Q: What does SCAN give for NbZr4N5 (space group Immm, #71)?
A: The density of states N(E) averaged over approximately E_F ± 0.2 eV is 0.358 states/eV per atom.

Q: What does PW91 give for CaIrO3 (space group Cmcm, #63) ((001) plane strained biaxially by +1.6%)?
A: The density of states N(E) averaged over approximately E_F ± 0.2 eV is 0.607 states/eV per atom, the spin polarization ratio near the Fermi energy is -7.47 % and the maximum local spin moment is 0.286 μ_B.

Q: What does LDA give for NbSTe (space group P-6m2, #187)?
A: The density of states N(E) averaged over approximately E_F ± 0.2 eV is 1.129 states/eV per atom.

Q: What does LDA give for ScTe2Sb3Se (space group R3m, #160) ((10-10) plane strained biaxially by -3%) (remark: doubtful)?
A: The density of states N(E) averaged over approximately E_F ± 0.2 eV is 0.216 states/eV per atom.

Q: What does PBEsol give for PdNiSi2 (space group Pmn21, #31) ((010) plane strained biaxially by -1.2%)?
A: The density of states N(E) averaged over approximately E_F ± 0.2 eV is 0.294 states/eV per atom, the total energy per atom referenced to zero strain is 3.505 meV atom⁻¹ and the average of the two in-plane principal stresses (tension taken as positive) is -3.300 GPa.

Q: What does rSCAN give for Li4In2GaBi (space group R-3m, #166) (remark: doubtful)?
A: The density of states N(E) averaged over approximately E_F ± 0.2 eV is 0.292 states/eV per atom.

Q: What does r²SCAN give for YNiC2 (space group Amm2, #38) ((001) biaxial strain, ε_∥ = -3%, ε_⊥ = 0)?
A: The density of states N(E) averaged over approximately E_F ± 0.2 eV is 0.295 states/eV per atom, the ⟨v_F⟩ is 3.747 10⁵ m/s, the total energy per atom referenced to zero strain is 28.23 meV atom⁻¹ and the average of the two in-plane principal stresses (tension taken as positive) is -13.20 GPa.

Q: What does revPBE+D3(BJ) give for CsCl-type LiPb?
A: The density of states N(E) averaged over approximately E_F ± 0.2 eV is 0.317 states/eV per atom, the ⟨v_F⟩ is 15.04 10⁵ m/s, the Hill shear modulus is 15.55 GPa, the aggregate Young's modulus Y (VRH) is 41.23 GPa, the elastic tensor component C11 is 55.19 GPa and the elastic tensor component C12 is 31.49 GPa.